First-principles data

sodium yttrium bromide (space group P2_1/c, no. 14) | r²SCAN+rVV10 | D_calc 3.70 g/cm³ | decomposition energy ΔE_d (compound minus competing phases) 7 meV atom⁻¹ | cohesive energy per atom 3.59 eV atom⁻¹
hexagonal Co2Ge (space group P63/mmc) | r2SCAN | D_calc 9.16 g/cm³ | decomposition energy ΔE_d (compound minus competing phases) 138 meV atom⁻¹ | cohesive energy per atom 4.38 eV atom⁻¹ | total DOS at the Fermi energy 0.62 per eV per atom [lab value: density = 8.91 g/cm³ (hexagonal)]
LaMoO4 (space group C2/c, no. 15) | r²SCAN+U | D_calc 6.01 g/cm³ | decomposition energy ΔE_d (compound minus competing phases) 10 meV atom⁻¹
ZnAlSbTe (space group R3m) | r²SCAN+rVV10 | D_calc 4.95 g/cm³ | decomposition energy ΔE_d (compound minus competing phases) 9 meV atom⁻¹ | cohesive energy per atom 3.06 eV atom⁻¹
Cr3AlB4 (space group Pmmm, no. 47) | r2SCAN | D_calc 5.38 g/cm³ | decomposition energy ΔE_d (compound minus competing phases) -4 meV atom⁻¹ | cohesive energy per atom 5.23 eV atom⁻¹ | total DOS at the Fermi energy 0.20 per eV per atom
CsAsTeO6 (space group Imma, no. 74) | r2SCAN | D_calc 5.96 g/cm³ | decomposition energy ΔE_d (compound minus competing phases) 33 meV atom⁻¹ | cohesive energy per atom 3.91 eV atom⁻¹
Sn3Ge (space group P-4m2, no. 115) | r2SCAN | D_calc 5.55 g/cm³ | decomposition energy ΔE_d (compound minus competing phases) 40 meV atom⁻¹ | cohesive energy per atom 3.38 eV atom⁻¹ | total DOS at the Fermi energy 0.04 per eV per atom
KMgPO4·6H2O (space group Pmn2_1, no. 31) | r²SCAN+rVV10 | D_calc 1.94 g/cm³ | decomposition energy ΔE_d (compound minus competing phases) -5 meV atom⁻¹ | cohesive energy per atom 4.07 eV atom⁻¹
Zr2Fe3Ga (space group P63/mmc) | r2SCAN | D_calc 7.65 g/cm³ | decomposition energy ΔE_d (compound minus competing phases) 17 meV atom⁻¹ | cohesive energy per atom 5.03 eV atom⁻¹ | total DOS at the Fermi energy 0.80 per eV per atom
barium oxide (space group P6_3/mmc, no. 194) | r²SCAN+rVV10 | D_calc 5.19 g/cm³ | decomposition energy ΔE_d (compound minus competing phases) 69 meV atom⁻¹ | cohesive energy per atom 5.30 eV atom⁻¹ [lab value: BaO (Fm-3m): cohesive energy = 235 kcal/mol (six-coordinate structure); BaO (rock salt, Fm-3m): density = 6.001 g/cm³ (296 K, X-ray density)]
CaGeN (space group C2/m, no. 12) | r2SCAN | D_calc 4.07 g/cm³ | decomposition energy ΔE_d (compound minus competing phases) 274 meV atom⁻¹ | cohesive energy per atom 4.12 eV atom⁻¹
BaCd2Cl6 (space group P-31m, no. 162) | r2SCAN | D_calc 3.57 g/cm³ | decomposition energy ΔE_d (compound minus competing phases) 27 meV atom⁻¹ | cohesive energy per atom 3.21 eV atom⁻¹